Calculated properties

Nb3Ti3Sb2 in R32
functional: r2SCAN+rVV10
bulk modulus: 156 GPa

GeSiTe in Cmcm
functional: r2SCAN+D4
volume: 27 Å³ per atom

GaO in Pbca, temperature: 300, bands: hse06, carriers: electrons, doping: 19
functional: strained cells' stresses (r2SCAN)
longitudinal modulus, as AMSET was given it: 148 GPa

CrFeF6 in P312, temperature: 300
functional: DFT-HSE06
remark: without scattering by spins
lattice thermal conductivity in its best direction at 300 K by the Boltzmann equation in HSE06: 16.58 W/(m K)
mean lattice thermal conductivity with one isotope of each element at 300 K by the Boltzmann equation in HSE06: 12.44 W/(m K)
lattice thermal conductivity along a at 300 K by the Boltzmann equation in HSE06: 10.34 W/(m K)
lattice thermal conductivity along b at 300 K by the Boltzmann equation in HSE06: 10.34 W/(m K)
lattice thermal conductivity along c at 300 K by the Boltzmann equation in HSE06: 16.58 W/(m K)

Pt5Zn4Ga in Pmmm, spin-orbit: if heavy
functional: the Boltzmann equation for a metal (r2SCAN, scaled by Ziman's formula, with PBEsol's spin-orbit correction)
phonon-limited resistivity at 77 K by Ziman's formula in r2SCAN, with any correction for spin-orbit coupling: 1.11 μΩ cm

Ni2CdO4 in R-3m, double counting: following, bands: r2scan, kelvin: 600, wavelength: 5000
functional: r2SCAN+DMFT at 600 K with no U on the anions, paramagnetic, from the conductivity under 0.5 eV
plasma energy of the conductivity under 0.5 eV by DMFT: 2.05 eV

SrSnO2 in C2/c
functional: DFT-r2SCAN
volume: 17 Å³ per atom

Bi2Ca2Te5 in P-3m1
functional: r2SCAN+rVV10
volume: 34 Å³ per atom